First-principles data

DFT-PBE predicts that the (110) surface of zinc-blende ZnSe (F-43m) (6.1 Å film) has a mean distance to the nearest neighbour of 2.430 Å, a distance between the film's outermost nuclei of 4.345 Å and a shortest distance between two atoms of 2.411 Å.

PBE+D3(BJ) gives a 2D slab of GeSiP$_2$ (Cm) (1L) a mean distance to the nearest neighbour of 2.301 Å, a height between the outermost atoms of 4.834 Å, a lattice constant a of 3.591 Å and a lattice constant b of 20.68 Å.

DFT-PBE gives a GeSiO$_4$(100) slab (Cmmm) (9.2 Å thick film) a mean distance to the nearest neighbour of 1.784 Å, a distance between the film's outermost nuclei of 8.650 Å and a shortest distance between two atoms of 1.708 Å.

DFT-PBE gives a BiSb$_3$S$_2$Te$_4$(010) slab (Cm) (4.2 Å thick film) a mean distance to the nearest neighbour of 2.655 Å, a distance between the film's outermost nuclei of 4.978 Å and a shortest distance between two atoms of 2.439 Å.

DFT-PBE gives the (110) surface of orthorhombic tridymite (SiO$_2$) (C222$_1$) (4.4 Å thick film) a mean distance to the nearest neighbour of 1.648 Å, a distance between the film's outermost nuclei of 2.290 Å and a shortest distance between two atoms of 1.629 Å.

DFT-r2SCAN predicts that an AuTlSe$_2$(100) slab (I-4m2) (3.7 Å thick film) has a mean distance to the nearest neighbour of 2.542 Å, a distance between the film's outermost nuclei of 2.159 Å and a shortest distance between two atoms of 2.371 Å.

DFT-PBEsol predicts that a CoRhAl(11-20) slab (P3m1) (6.7 Å thick film) has a mean distance to the nearest neighbour of 2.430 Å, a distance between the film's outermost nuclei of 5.588 Å and a shortest distance between two atoms of 2.346 Å.

DFT-PBEsol predicts that the (11-20) surface of δ-WN (P-6m2) (4.3 Å film) has a mean distance to the nearest neighbour of 2.095 Å, a distance between the film's outermost nuclei of 2.677 Å and a shortest distance between two atoms of 2.070 Å.

DFT-r2SCAN predicts that a vacancy-ordered double perovskite Cs$_2$SnCl$_6$(110) slab (14.6 Å thick film) has a mean distance to the nearest neighbour of 2.711 Å, a distance between the film's outermost nuclei of 14.47 Å and a shortest distance between two atoms of 2.425 Å.

DFT-PBEsol predicts that a HfTiO$_4$(010) slab (P2$_1$2$_1$2) (7.6 Å thick film) has a mean distance to the nearest neighbour of 1.914 Å, a distance between the film's outermost nuclei of 6.680 Å and a shortest distance between two atoms of 1.805 Å.

DFT-PBE predicts that an InScNBi(11-20) slab (P3m1) (3.6 Å thick film) (remark: doubtful: the cells may differ in a second way, such as a distortion that only some of them made, so their differences needn't come from the stated change) has a mean distance to the nearest neighbour of 2.383 Å, a distance between the film's outermost nuclei of 2.499 Å and a shortest distance between two atoms of 1.984 Å.

PBE+D3(BJ) predicts that a 2D slab of VSn$_4$S$_{10}$ (C2/m) (1L) (remark: doubtful: the cell's symmetry or starting geometry may have kept it from a lower structure) has a mean distance to the nearest neighbour of 2.512 Å.

DFT-PBE gives a LiRuGa$_2$(110) slab (Fm-3m) (4.3 Å thick film) a mean distance to the nearest neighbour of 2.562 Å, a distance between the film's outermost nuclei of 2.835 Å and a shortest distance between two atoms of 2.488 Å.

DFT-PBEsol gives a CsCl-type TiZn(110) slab (4.4 Å thick film) a mean distance to the nearest neighbour of 2.590 Å, a distance between the film's outermost nuclei of 3.026 Å and a shortest distance between two atoms of 2.532 Å.

DFT-PBE predicts that the (110) surface of Eu2STe (P4/mmm) (6.2 Å film) has a mean distance to the nearest neighbour of 2.956 Å, a distance between the film's outermost nuclei of 3.953 Å and a shortest distance between two atoms of 2.771 Å.

DFT-PBEsol predicts that a GeSiN$_2$O(010) slab (Cm) (6.0 Å thick film) has a mean distance to the nearest neighbour of 1.684 Å, a distance between the film's outermost nuclei of 5.583 Å and a shortest distance between two atoms of 1.629 Å.